Calculated properties

Formula & Space group & System & Theory & Remark & Result & observed \\
\hline
Ta2TiN3 & P-6, no. 174 & - & PET-OMat-S (machine-learned potential) & - & atomic volume 11.2 Å³ per atom & - \\
NbSi3C2Ge2 & Cm, no. 8 & - & PET-OMAD-S (machine-learned potential) & without LO-TO splitting & highest phonon wavenumber at q = 0 (without LO–TO splitting) 937 cm-1 & - \\
ordered WS0.25Se1.75 & P3m1, no. 156 & - & HSE06@PBE & - & calculated band gap 1.15 eV & - \\
K2MgGeO4 & F-43m, no. 216 & - & HSE06@PBE & - & calculated band gap 4.04 eV & - \\
trigonal Ge2Sb2Te5 & - & +2% strain along [11-20], no Poisson relaxation & rev-vdW-DF2 & - & average nearest-neighbor distance 3.001 Å; min. Te–1NN distance 2.987 Å; maximum distance from Te to its first-shell neighbors 3.211 Å & - \\
HfZr2Se6 & I4/mmm, no. 139 & - & MACE-MPA-0 (machine-learned potential) & - & atomic volume 23.7 Å³ per atom & - \\
wurtzite ZnTe & - & uniaxial [0001] strain of -1% & GGA-PBEsol & - & energy relative to the unstrained structure 1.011 meV/atom & - \\
wurtzite ZnS & P63mc, no. 186 & initially wurtzite & r2SCAN meta-GGA & - & static dielectric constant 8.4 & ZnS (sphalerite, F-43m): static permittivity 8.3 (at 10^12 Hz) \\
Co2MoVAs4 & P-6m2, no. 187 & - & DFT-LDA & - & enthalpy of formation -0.41 eV per atom & - \\
gamma-TiCu & P4/nmm, no. 129 & at 8 GPa & GGA-PBEsol & - & (V − V0)/V0 -4.824 % & - \\
Mn3RhN & Pm-3m, no. 221 & at 6 GPa & r2SCAN meta-GGA & - & atomic volume 10.2 Å³ per atom & - \\
MgTe & F-43m, no. 216 & - & GGA-PBEsol & - & ΔE relative to the WZ phase 1.57 meV/atom & - \\
WTiO4 & P-6m2, no. 187 & same cell size and shape as WMoO4 & PBE+D3(BJ) & - & lowest ω_opt(Γ) (< 0 if imaginary) -213.9 cm-1 & - \\
LaAlGa2S6 & P4/mmm & - & GGA-PBE & doubtful: it includes the strain energy of another functional's geometry & enthalpy of formation -0.52 eV per atom & - \\
ordered In0.5Ga0.5Se & P-6m2, no. 187 & - & HSE06 hybrid DFT & - & calculated direct band gap 1.252 eV & - \\
EuCO3 & R3m & on the lattice of BaCO3 & GGA-PBE & - & largest single-site spin moment (m_max) 6.685 μB & - \\